r2SCAN predicts that ordered PbHf0.5Ti0.5O3 (Fm-3m) has a formation energy of -2.70 eV atom⁻¹.